DFT results

transition-state theory on r2SCAN+rVV10 (no better than guessing on published processes) gives the initial uptake of HfCl4 after the inhibitor acetylacetone (enol) (100 Pa; a layer with a one-molecule gap in each cell wherever it stays) on bare Cu(111) versus amorphous TiO2 with 4.1 OH per nm² (precursor at 10 Pa) (remark: this method missed its lab check on sticking probabilities; first steps on ideal surfaces, not a film's selectivity; one patch of a glass that a learned potential made; this approach missed its lab check on selectivity; uptake on Cu(111) may be too high) a log10 of the Cu(111)/TiO2 uptake rate ratio at 150 °C of 0.0.